DFT results

Compound, Symmetry, Case, Theory, Remark, Result, observed
Sc-Mn-Ga compound ScMn₂Ga₅, I4/mmm, -, r2SCAN, -, elastic shear modulus 64 GPa; E 154 GPa, -
Heusler Cu₂MnIn, -, -, r2SCAN, -, B_0 111 GPa, -
TiVH4, R-3m, -, PBEsol, -, elastic shear modulus 57 GPa; E 155 GPa, -
scandium zinc nitride (Sc₃ZnN), Imma, -, r2SCAN, -, formation energy from the elements -1.1 eV atom⁻¹, -
sodium calcium chloride (NaCaCl₃), R3̄, -, r²SCAN+rVV10, -, calculated VBM–CBM gap 6.3 eV, -
lanthanum platinum silicide (LaPt₂Si), Cmcm, (150) face, r2SCAN, -, specific surface energy 1.2 J/m2, -
Cl2 Ge1 I2, C2/c, (302̄) face, r²SCAN+rVV10, perhaps lowered by a distortion, specific surface energy 0.1 J/m2, -
Na2MnO3, C2/m, -, r²SCAN+U, -, volume per atom 10 Å^3/atom, -
Ga2Si2O7, C2/c, (11-1) surface, r2SCAN, -, specific surface energy 0.9 J/m2, -
Li-Nd-In compound Li₂Nd₃In₄, C2/m, (401̄) face, r2SCAN, -, specific surface energy 0.9 J/m2, -
Hf-Fe-Al compound HfFeAl, Amm2, -, r2SCAN, the magnetic order is undecided, net spin moment 0.0 μ_B/atom, -
strontium cobalt nitride (Sr₂CoN₂), I4/mmm, -, r2SCAN, -, largest atomic magnetic moment 2.06 μB; μ_0M_s 0.00 T; energy by which FM order is favored over the best competing order -11 meV per magnetic atom, -
tungsten manganese silicide (W₂Mn₃Si), P6₃/mmc, (213̄0) face, r2SCAN, -, specific surface energy 2.6 J/m2, -
Ti-Cr-Ni compound TiCr₂Ni₉, P4/mmm, (100) face, PBEsol, -, specific surface energy 2.7 J/m2, -
Al1 N3 Si1 Sr1, P2₁, -, derived from diffusion Monte Carlo on cohesion (with LDA's fixed nodes) and from the RPA on formation and cohesion (on r²SCAN's orbitals), -, cohesive energy missed by the RPA 0.19 eV atom⁻¹, -
Ba2Pb2CuFeO6, Pnc2, -, r²SCAN+U, -, B_0 75 GPa, -
Tb-Pt-Cd compound Tb₃Pt₂Cd₃, P6̄2m, -, r2SCAN, -, volume per atom 23 Å^3/atom, -
Cu(AsF6)F, Imma, -, r²SCAN+U, -, net spin moment 0.0 μ_B/atom, -
manganese cobalt germanide (Mn₃Co₄Ge₆), Cmm2, -, r2SCAN, -, largest atomic magnetic moment 3.99 μB; μ_0M_s 0.70 T; abs((N_↑ − N_↓)/(N_↑ + N_↓)) at E_F 16 %; energy by which FM order is favored over the best competing order 8 meV per magnetic atom, -
lanthanum rhodium germanide (La₂RhGe₃), P6/mmm, -, r2SCAN, -, B_0 88 GPa, -
As1 Cd1 P1, I2₁2₁2₁, -, r2SCAN, -, elastic shear modulus 25 GPa; E 64 GPa, -
Ta₆Co₁₆Si₇ G phase, -, (100) face, r2SCAN, -, work function φ 4.7 eV, -
tetragonal YPO₄, -, -, HSE06, -, calculated VBM–CBM gap 7.8 eV, band gap 8.1 eV
mercury titanium nitride (HgTi₃N₂), P6₃/mmc, -, r2SCAN, -, elastic shear modulus 111 GPa; E 277 GPa, -
F7 Fe3 Li3 O1, Cc, -, r2SCAN, -, calculated VBM–CBM gap 1.1 eV, -
TiB, Pnma, -, r2SCAN, -, elastic shear modulus 202.1 GPa; E 462 GPa, Young's modulus 467 GPa
Co, Fm3̄m, spin-restricted, r2SCAN, -, D_calc 9.85 g/cm^3; cohesive energy 4.23 eV atom⁻¹; density of states at the Fermi level 1.856 per eV per atom, "Co (fcc, Fm-3m): density 8.8 g/cm³ (298 K), cohesive energy 440 kJ/mol (heat of atomization at 298 K)"
Ag2 Ge1 S2 Se1, Cmc2₁, -, r²SCAN+rVV10, -, B_0 55 GPa, -
CsLi2Sb, Fm-3m, -, AFQMC on cohesion (against r²SCAN+rVV10), -, AFQMC correction to E_coh 0.03 eV atom⁻¹, -
manganese boride (Mn₃B), Cmcm, -, r2SCAN, -, largest atomic magnetic moment 2.94 μB; μ_0M_s 0.00 T; abs((N_↑ − N_↓)/(N_↑ + N_↓)) at E_F 0.00 %; energy by which FM order is favored over the best competing order -214.9 meV per magnetic atom, -
Tb-Ni-Ga compound TbNiGa, Pnma, -, r2SCAN, -, D_calc 8.95 g/cm^3; energy above the convex hull of competing phases -31 meV atom⁻¹; density of states at the Fermi level 0.59 per eV per atom, -
chalcopyrite MgSiP₂, I4̄2d, -, diffusion Monte Carlo on cohesion (with LDA's fixed nodes), -, DMC cohesive energy 3.78 eV atom⁻¹, -